| crystal | symmetry | system | functional | remark | bulk modulus [GPa] |
|---|---|---|---|---|---|
| PtRb₂F₅ | No. 123 | - | PET-MAD-S 1.6 (machine-learned potential) | - | 27 |
| In₃RhIr₂Zr₃ | No. 189 | - | PET-MAD-S 1.6 (machine-learned potential) | - | 142 |
| Co₆VTa | No. 25 | - | r2SCAN meta-GGA | doubtful | 202 |
| SnZr₃NbO₁₀ | No. 160 | - | MACE-MPA-0 (machine-learned potential) | - | 170 |
| ordered In₀.₆Al₀.₄P₀.₂Sb₀.₈ | No. 5 | - | MACE-MPA-0+D3(BJ) (machine-learned potential) | - | 55 |
| RuLiO₃ | No. 167 | - | SevenNet-l3i5 (machine-learned potential) | - | 172 |
| Zr6IrSe2 | P-62m | - | SevenNet-l3i5 (machine-learned potential) | - | 121 |
| Hf₄O | No. 221 | - | MACE-MPA-0 (machine-learned potential) | - | 142 |
| Fe5PdNi6 | Cmmm | - | EAM (force field) | - | 143 |
| Ni₅Ag₂ | No. 139 | - | DFT (PBEsol) | - | 180 |
| AuPt₄Ti₅ | No. 123 | - | HSE06 hybrid DFT | - | 204 |
| TaMoSSe3 | P-3m1 | at 8 GPa | HSE06+D3(BJ) | - | 111 |